| compound | case | method | density of electronic states g(E) within roughly 0.4 eV on either side of the Fermi level [states/eV per atom] |
|---|---|---|---|
| L12 PtCu₃ | Bi_Cu defect, site fraction 1/24 | r2SCAN+SOC | 0.322 |